DFT results

According to DFT (r2SCAN), a neutral W vacancy (next to 4 Ti and 4 W) in TiTaW2 (F-43m) (32-atom cell) has a mean outward relaxation of the nearest neighbours around the defect of -0.087 Å and a maximum host-atom displacement Δr_max of 0.201 Å.
According to DFT (r2SCAN), a V_Sn^{×} center (7-fold site) in Sn7Co3 (Im-3m, #229) (40-atom cell) has a mean outward relaxation of the nearest neighbours around the defect of -0.199 Å and a maximum host-atom displacement Δr_max of 0.520 Å.
According to DFT (r2SCAN), a neutral Au vacancy (14-fold site) in Ti3Au4 (I4/mmm) (35-atom cell) has a mean outward relaxation of the nearest neighbours around the defect of -0.059 Å and a maximum host-atom displacement Δr_max of 0.171 Å.
According to DFT (r2SCAN), a V_Si^{×} center (site 1 of 4) in Sn5Ge3Si4 (P3m1, #156) (36-atom cell) (remark: doubtful: a label or description may not fit the structure that was computed) has a mean outward relaxation of the nearest neighbours around the defect of -0.480 Å.